Q: What does AM05 give for NbRhAl5 (P4/mmm, #123)?
A: The DOS near E_F (about ±0.2 eV) is 0.487 states/eV per atom.

Q: What does GGA-PBEsol give for AgCuS2 (P21/c, #14)?
A: The DOS near E_F (about ±0.2 eV) is 0.359 states/eV per atom.

Task: estimate the r²SCAN result for SrFe2Se6 (P-31m).
Answer: DOS near E_F (about ±0.2 eV) 0.375 states/eV per atom, electron spin polarization in an energy window around E_F -38.09 % and maximum atom-resolved spin moment 2.692 μ_B

Task: estimate the HSE result for BaSrCdLaTe4 (P2/m).
Answer: DOS near E_F (about ±0.2 eV) 0.467 states/eV per atom, Voigt–Reuss–Hill shear modulus 16.52 GPa, isotropic Young's modulus in the Voigt–Reuss–Hill (VRH) scheme 42.49 GPa, ν_VRH 0.286, polycrystalline longitudinal elastic wave velocity v_l 3.117 km s⁻¹ and S-wave velocity of the polycrystalline material 1.706 km s⁻¹

Task: estimate the TM result for TiRu2Si (Fm-3m) (-0.5% uniaxial strain along [110]).
Answer: DOS near E_F (about ±0.2 eV) 0.021 states/eV per atom, E_strained − E_unstrained 0.454 meV/atom and stress along the uniaxial loading direction (positive for tension) -1.875 GPa

Task: estimate the r²SCAN result for Mn (elemental manganese) (P63/mmc, #194).
Answer: DOS near E_F (about ±0.2 eV) 1.148 states/eV per atom and average Fermi velocity 3.053 10⁵ m/s

Q: What does PBEsol+SOC give for Ba2SrIrSe6 (Fm-3m)?
A: The DOS near E_F (about ±0.2 eV) is 1.054 states/eV per atom.

Task: estimate the HSE result for SbAl4PAs4 (Imm2) (at 6 GPa).
Answer: DOS near E_F (about ±0.2 eV) 0.169 states/eV per atom

Q: What does GGA-PBEsol give for Ga3B2P2Sb3 (I-4m2)?
A: The DOS near E_F (about ±0.2 eV) is 0.147 states/eV per atom.

Task: estimate the rev-vdW-DF2 result for SrPtGe3 (I4mm, #107) (-3% (001) biaxial strain).
Answer: DOS near E_F (about ±0.2 eV) 0.313 states/eV per atom, E_strained − E_unstrained 13.19 meV/atom and average in-plane normal stress (+ tensile, − compressive) -3.385 GPa

Q: What does r²SCAN give for ZnInF6 (R-3, #148) (under uniaxial strain of +2.4% in the [0001] direction, other dimensions fixed)?
A: The DOS near E_F (about ±0.2 eV) is 0.948 states/eV per atom, the E_strained − E_unstrained is 1.074 meV/atom and the stress along the uniaxial loading direction (positive for tension) is 1.901 GPa.

Q: What does OFR2 give for AlNi2Cu5 (C2/m, #12)?
A: The DOS near E_F (about ±0.2 eV) is 0.404 states/eV per atom.

Task: estimate the TM result for L12 PtCo3.
Answer: DOS near E_F (about ±0.2 eV) 1.072 states/eV per atom, electron spin polarization in an energy window around E_F -69.26 % and maximum atom-resolved spin moment 1.798 μ_B

Q: What does r2SCAN+D3(BJ) give for A15 V3Pd (Pm-3n, #223)?
A: The DOS near E_F (about ±0.2 eV) is 1.492 states/eV per atom.

Task: estimate the TASK result for FeCoIn (P3m1, #156).
Answer: DOS near E_F (about ±0.2 eV) 0.782 states/eV per atom, electron spin polarization in an energy window around E_F -64.30 % and maximum atom-resolved spin moment 3.067 μ_B

Task: estimate the TPSS result for B2 rhodium aluminide (+1% (110) biaxial strain).
Answer: DOS near E_F (about ±0.2 eV) 0.309 states/eV per atom, average Fermi velocity 5.217 10⁵ m/s, E_strained − E_unstrained 3.049 meV/atom and average in-plane normal stress (+ tensile, − compressive) 3.628 GPa